DFT results

When the gas-phase reaction MoCl5 + Si(NH2)(OSiH3)3 → Mo(NHSi(OSiH3)3)Cl4 + HCl (second reactant: a molecular model of an amino group on oxide; surface modeled: silicon oxynitride) is calculated with ωB97M-V//ωB97X-D3(BJ) (remark: not checked against measurements), the enthalpy of reaction at 298 K is -36.2 kJ/mol, the Gibbs free energy of the products relative to the reactants at 100 °C and 1 bar is -10.9 kJ/mol, the Gibbs free energy of the products relative to the reactants at 200 °C and 1 bar is -4.0 kJ/mol, the Gibbs free energy of the products relative to the reactants at 300 °C and 1 bar is 2.8 kJ/mol and the Gibbs free energy of the products relative to the reactants at 400 °C and 1 bar is 9.5 kJ/mol.
We ran RPBE//PBE0-D3(BJ) on the gas-phase reaction SiI3OH → SiI2OH + I (remark: not checked against measurements) and found that its reaction enthalpy at 298 K is 239.3 kJ/mol.
We ran PBE0-D3(BJ)//ωB97X-D3(BJ) on the reaction of TaI5 with Si2H6 to form Ta(SiH3)I4 and SiH3I in the gas phase (remark: not checked against measurements) and found that its enthalpy of reaction at 298 K is 24.1 kJ/mol.
When the gas-phase ligand exchange Ir(acac)(CO)2 + BCl3 → IrCl(CO)2 + BCl2OC(CH3)(CHC(CH3)(O)) (acac: acetylacetonate) is calculated with PBE0-D3(BJ)//ωB97X-D3(BJ) (remark: not checked against measurements), the enthalpy of reaction at 298 K is -13.0 kJ/mol.
When the gas-phase reaction SeH(OiPr) → Se + iPrOH is calculated with ωB97M-V//PBE0-D3(BJ) (remark: not checked against measurements), the reaction enthalpy at 298 K is 89.8 kJ/mol, the reaction free energy at 298 K and 1 bar is 52 kJ/mol, the reaction free energy at 500 K and 1 bar is 26 kJ/mol and the reaction free energy at 700 K and 1 bar is 0.0 kJ/mol.
When the gas-phase reaction AlH2(MeCp) → AlH + cyclo[C(CH3)CHCH2CHCH] is calculated with CCSD(T)//PBE0-D3(BJ) (remark: not checked against measurements), the reaction enthalpy at 298 K is 191.7 kJ/mol.
We ran r2SCAN-D4//PBE0-D3(BJ) on the gas-phase reaction Co(acac)2 → Co(acac) + acac (acac: acetylacetonate) (remark: not checked against measurements) and found that its reaction enthalpy at 298 K is 434.1 kJ/mol.
When the gas-phase reaction In(OiPr)3 + H2S → In(OiPr)2(SH) + iPrOH is calculated with ωB97M(2)//PBE0-D3(BJ) (remark: not checked against measurements), the reaction enthalpy at 298 K is -50.9 kJ/mol.
When the gas-phase reaction AlH2(NEtMe) → AlH3 + MeN=CHMe is calculated with ωB97M(2)//PBE0-D3(BJ) (remark: not checked against measurements), the reaction enthalpy at 298 K is 170.5 kJ/mol.
We ran PBE0-D3(BJ) on the gas-phase reaction MoCl4(PMe3)2 + NH3 → MoCl3(NH2)(PMe3)2 + HCl (remark: not checked against measurements) and found that its reaction enthalpy at 298 K is 48.7 kJ/mol and its ΔS(298 K, 1 bar) for the reaction is -21 J/(mol K).
When the gas-phase reaction RuCp(dmpd) + H2 → Ru(dmpd)H + CpH (dmpd: 2,4-dimethylpentadienyl) is calculated with ωB97M-V//PBE0-D3(BJ) (remark: not checked against measurements), the reaction enthalpy at 298 K is 294.2 kJ/mol, the reaction free energy at 298 K and 1 bar is 273 kJ/mol, the reaction free energy at 500 K and 1 bar is 259 kJ/mol and the reaction free energy at 700 K and 1 bar is 245 kJ/mol.
We ran ωB97M(2)//PBE0-D3(BJ) on the gas-phase reaction ZnMe(OMe) → ZnHMe + HCHO (remark: not checked against measurements) and found that its reaction enthalpy at 298 K is 123.9 kJ/mol.
When the gas-phase reaction CH3CH(CH3)NCHCH3 → CH3CHCH3 + CH3CHN is calculated with CCSD(T)//PBE0-D3(BJ) (remark: not checked against measurements), the reaction enthalpy at 298 K is 314.2 kJ/mol.
We ran PBE0-D3(BJ) on the gas-phase reaction In(NEtMe) → InH + MeN=CHMe (remark: not checked against measurements) and found that its reaction enthalpy at 298 K is 135.9 kJ/mol and its ΔS(298 K, 1 bar) for the reaction is 145 J/(mol K).
We ran PBE0-D3(BJ) on the gas-phase reaction Sc(MeCp)3 → Sc(cyclo[C(CH2)CHCHCHCH])(MeCp) + MeCpH (MeCpH: 1-methylcyclopentadiene) (remark: not checked against measurements) and found that its reaction enthalpy at 298 K is 195.5 kJ/mol and its reaction entropy change, ΔSr, at 298 K and 1 bar is 182 J/(mol K).
When the gas-phase abstraction pathway from HfCl4 + CH3 to HfCl3 + CH3Cl is calculated with ωB97M-V//ωB97X-D3(BJ) (remark: this method missed its lab check on transition metals' reaction enthalpies; strong spin-orbit coupling is left out), the enthalpy of reaction at 298 K is 142.8 kJ/mol, the Gibbs free energy of the products relative to the reactants at 100 °C and 1 bar is 136.2 kJ/mol, the Gibbs free energy of the products relative to the reactants at 200 °C and 1 bar is 135.0 kJ/mol, the Gibbs free energy of the products relative to the reactants at 300 °C and 1 bar is 134.1 kJ/mol and the Gibbs free energy of the products relative to the reactants at 400 °C and 1 bar is 133.5 kJ/mol.
We ran PBE0-D3(BJ)//ωB97X-D3(BJ) on the gas-phase oxidative addition Ir(C2H4)Cp + NH3 → IrH(C2H4)(NH2)Cp (remark: the same calculation in ωB97M-V missed its lab check on transition metals' reaction enthalpies) and found that its enthalpy of reaction at 298 K is -70.7 kJ/mol.
When the gas-phase reaction Rh(EtCp)(cod) → RhH(cod) + cyclo[C(CHCH3)CHCHCHCH] (cod: 1,5-cyclooctadiene) is calculated with optB88-vdW//PBE0-D3(BJ) (remark: not checked against measurements), the reaction enthalpy at 298 K is 285.6 kJ/mol.
When WO2Cl2 + HI → WO2ClI + HCl (gas-phase protonolysis) is calculated with PBE0-D3(BJ)//ωB97X-D3(BJ) (remark: the same calculation in ωB97M-V missed its lab check on transition metals' reaction enthalpies), the enthalpy of reaction at 298 K is 1.9 kJ/mol.
When the gas-phase reaction ZnMeEt → ZnHMe + C2H4 is calculated with r2SCAN-D4//PBE0-D3(BJ) (remark: not checked against measurements), the reaction enthalpy at 298 K is 107.5 kJ/mol.
When the gas-phase protolysis Ni(CH2CHCH2)Cp + CH3OH → Ni(CH3O)Cp + CH3CHCH2 is calculated with ωB97M-V//ωB97X-D3(BJ) (remark: this method missed its lab check on transition metals' reaction enthalpies), the enthalpy of reaction at 298 K is 13.4 kJ/mol, the Gibbs free energy of the products relative to the reactants at 100 °C and 1 bar is -5.9 kJ/mol, the Gibbs free energy of the products relative to the reactants at 200 °C and 1 bar is -10.3 kJ/mol, the Gibbs free energy of the products relative to the reactants at 300 °C and 1 bar is -14.5 kJ/mol and the Gibbs free energy of the products relative to the reactants at 400 °C and 1 bar is -18.6 kJ/mol.
We ran PBE0-D3(BJ)//ωB97X-D3(BJ) on Rh(CH2CHCH2)(CO) + NH3 → RhH(CH2CHCH2)(NH2)(CO) (gas phase, oxidative addition) (remark: the same calculation in ωB97M-V missed its lab check on transition metals' reaction enthalpies) and found that its enthalpy of reaction at 298 K is 8.6 kJ/mol.
We ran r2SCAN-D4//ωB97X-D3(BJ) on the gas-phase ligand-exchange reaction NbI5 + SiH2Cl2 → NbClI4 + SiH2ClI (remark: not checked against measurements) and found that its enthalpy of reaction at 298 K is 4.0 kJ/mol.
We ran PBE0-D3(BJ) on the gas-phase reaction Ni(CH2CHCH2)2 → Ni(CH2CHCH2) + CH2CHCH2 (remark: not checked against measurements) and found that its reaction enthalpy at 298 K is 320.0 kJ/mol and its reaction entropy change, ΔSr, at 298 K and 1 bar is 202 J/(mol K).
We ran r2SCAN-D4//ωB97X-D3(BJ) on the gas-phase reaction RuO4 + Si(OH)3(Si(OH)3) → RuO2(OSi(OH)3)2 (second reactant: a molecular model of an oxygen vacancy, which is an Si-Si bond; surface modeled: silica) (remark: not checked against measurements) and found that its enthalpy of reaction at 298 K is -410.3 kJ/mol.
When the gas-phase reaction PdCp(allyl) + H2O → Pd(allyl)(OH) + CpH is calculated with CCSD(T)//PBE0-D3(BJ) (remark: not checked against measurements), the reaction enthalpy at 298 K is 138.6 kJ/mol.
When the gas-phase reaction MoCp(CO)2(NO) → MoCp(CO)2 + NO is calculated with PBE0-D3(BJ) (remark: not checked against measurements; a ground state's spin is unsure), the reaction enthalpy at 298 K is 338.1 kJ/mol and the reaction entropy change, ΔSr, at 298 K and 1 bar is 173 J/(mol K).
When TiF4 + CH3OH → Ti(CH3O)F3 + HF (gas-phase protonolysis) is calculated with ωB97M-V//ωB97X-D3(BJ) (remark: this method missed its lab check on transition metals' reaction enthalpies), the enthalpy of reaction at 298 K is 20.8 kJ/mol, the Gibbs free energy of the products relative to the reactants at 100 °C and 1 bar is 19.1 kJ/mol, the Gibbs free energy of the products relative to the reactants at 200 °C and 1 bar is 19.5 kJ/mol, the Gibbs free energy of the products relative to the reactants at 300 °C and 1 bar is 19.9 kJ/mol and the Gibbs free energy of the products relative to the reactants at 400 °C and 1 bar is 20.4 kJ/mol.
When the gas-phase reaction Co(EtCp)2 → Co + [CH3][CH2][C]1[CH][CH][CH][CH]1[CH]1[CH][CH][CH][C]1[CH2][CH3] is calculated with rev-vdW-DF2//PBE0-D3(BJ) (remark: not checked against measurements; a ground state's spin is unsure), the reaction enthalpy at 298 K is 502.5 kJ/mol.
We ran RPBE//PBE0-D3(BJ) on the gas-phase reaction PtO2 → Pt + O2 (remark: not checked against measurements; spin-orbit coupling is treated only roughly; a ground state's spin is unsure) and found that its reaction enthalpy at 298 K is 340.5 kJ/mol.
When the gas-phase reaction Li(NEtMe) → Li(NHMe) + C2H4 is calculated with PBE0-D3(BJ) (remark: not checked against measurements), the reaction enthalpy at 298 K is 103.9 kJ/mol and the ΔS(298 K, 1 bar) for the reaction is 161 J/(mol K).
We ran r2SCAN-D4//PBE0-D3(BJ) on the gas-phase reaction Ta(OMe)5 + H2S → Ta(OMe)4(SH) + MeOH (remark: not checked against measurements) and found that its reaction enthalpy at 298 K is 19.7 kJ/mol.